DFT results

At the DFT-LDA level, polar orthorhombic (Pca21) Hf0.5Zr0.5O2 with Cr on 18.8% of the cation sites and compensating vacancies on 4.69% of the O sites (stress-free, one quasi-random Hf13Zr13Cr6O61 cell, single domain, axis 1 the long one and 3 along the polarization as counted from fluorite) (remark: not checked against measurements) shows an elastic constant C44 of 78 GPa, an elastic constant C55 of 56 GPa and an elastic constant C66 of 88 GPa. At the DFT (PBEsol) level, polar Pca2₁ Hf0.5Zr0.5O2 containing Sc on 12.5% of cation sites together with compensating O-site vacancies on 3.12% of O sites ((001) film at -2% biaxial strain, one quasi-random Hf14Zr14Sc4O62 cell, single domain, axis 1 the long one and 3 along the polarization as counted from fluorite) (remark: not checked against measurements; the polar phase is strongly distorted) shows an elastic constant C44 of 62 GPa, an elastic constant C55 of 58 GPa and an elastic constant C66 of 100 GPa. According to DFT (PBEsol), polar Pca2₁ ZrO2 containing Y on 6.25% of cation sites together with compensating O-site vacancies on 1.56% of O sites ((111) film at -1% biaxial strain, one quasi-random Zr30Y2O63 cell, single domain, axis 1 the long one and 3 along the polarization as counted from fluorite) (remark: not checked against measurements) has an elastic constant C44 of 77 GPa, an elastic constant C55 of 77 GPa and an elastic constant C66 of 111 GPa. At the r2SCAN+rVV10 level, Hf0.5Zr0.5O2:(Nb,N) in the polar Pca2₁ phase, 12.5% cation-site Nb and 6.25% anion-site N (stress-free, one quasi-random Hf14Zr14Nb4O60N4 cell, single domain, axis 1 the long one and 3 along the polarization as counted from fluorite) (remark: not checked against measurements) shows an elastic constant C44 of 91 GPa, an elastic constant C55 of 92 GPa and an elastic constant C66 of 130 GPa. According to hybrid DFT (HSE06), polar orthorhombic (Pca21) ZrO2 with In on 6.25% of the cation sites and Nb on 6.25% of the cation sites (stress-free, one quasi-random Zr28In2Nb2O64 cell, single domain, axis 1 the long one and 3 along the polarization as counted from fluorite) (remark: not checked against measurements) has an elastic constant C44 of 86 GPa, an elastic constant C55 of 75 GPa and an elastic constant C66 of 114 GPa. At the DFT-LDA level, ZrO2 in space group Pca2₁ (No. 29) ((011) film at +2% biaxial strain, single domain, axis 1 the long one and 3 along the polarization as counted from fluorite) (remark: not checked against measurements) shows an elastic constant C44 of 84 GPa, an elastic constant C55 of 80 GPa and an elastic constant C66 of 118 GPa. According to DFT-LDA, polar Pca2₁ HfO2 containing Ca on 6.25% of cation sites together with compensating O-site vacancies on 3.12% of O sites ((111) film at 0% biaxial strain, one quasi-random Hf30Ca2O62 cell, single domain, axis 1 the long one and 3 along the polarization as counted from fluorite) (remark: not checked against measurements) has an elastic constant C44 of 87 GPa, an elastic constant C55 of 84 GPa and an elastic constant C66 of 117 GPa. At the DFT (r2SCAN) level, polar orthorhombic (Pca21) HfO2 ((101) film at -2% biaxial strain, single domain, axis 1 the long one and 3 along the polarization as counted from fluorite) (remark: not checked against measurements) shows an elastic constant C44 of 103 GPa, an elastic constant C55 of 102 GPa and an elastic constant C66 of 150 GPa. According to DFT (PBEsol), polar o-Hf0.5Zr0.5O2 with 6.25% of the cations replaced by Ti ((001) film at -1% biaxial strain, one quasi-random Hf15Zr15Ti2O64 cell, single domain, axis 1 the long one and 3 along the polarization as counted from fluorite) (remark: not checked against measurements) has an elastic constant C44 of 85 GPa, an elastic constant C55 of 90 GPa and an elastic constant C66 of 134 GPa. At the r2SCAN+rVV10 level, polar Pca2₁ Hf0.5Zr0.5O2 containing Ca on 3.12% of cation sites together with compensating O-site vacancies on 1.56% of O sites ((111) film at -1% biaxial strain, one quasi-random Zr16Hf15CaO63 cell, single domain, axis 1 the long one and 3 along the polarization as counted from fluorite) (remark: not checked against measurements) shows an elastic constant C44 of 90 GPa, an elastic constant C55 of 89 GPa and an elastic constant C66 of 125 GPa. According to DFT (r2SCAN), polar Pca2₁ ZrO2 containing Pb on 6.25% of cation sites together with compensating O-site vacancies on 3.12% of O sites (stress-free, one quasi-random Zr30Pb2O62 cell, single domain, axis 1 the long one and 3 along the polarization as counted from fluorite) (remark: not checked against measurements) has an elastic constant C44 of 80 GPa, an elastic constant C55 of 73 GPa and an elastic constant C66 of 98 GPa. At the DFT (r2SCAN) level, polar orthorhombic (Pca21) ZrO2 with Ge on 6.25% of the cation sites ((111) film at 0% biaxial strain, one quasi-random Zr30Ge2O64 cell, single domain, axis 1 the long one and 3 along the polarization as counted from fluorite) (remark: not checked against measurements) shows an elastic constant C44 of 78 GPa, an elastic constant C55 of 53 GPa and an elastic constant C66 of 94 GPa.